Task: estimate the DFT (PBEsol) result for zinc-blende BeS (F-43m) (at 9 GPa).
Answer: bulk modulus 130 GPa
In experiments on BeS (F-43m) at ambient pressure, the bulk modulus is 105 GPa.